Simulation summary

hexagonal Rh5Ni [#187] by PET-OMat-S (machine-learned potential) -> enthalpy of formation 0.06 eV/atom
tetragonal Ge3Sn [#115] by r²SCAN (remark: doubtful: it includes the strain energy of another functional's geometry) -> enthalpy of formation 0.05 eV/atom
tetragonal ZrTiN2 [#123] by GGA-PBEsol -> enthalpy of formation -1.88 eV/atom
tetragonal Hf3ZrO8 [#115] by r²SCAN -> enthalpy of formation -3.85 eV/atom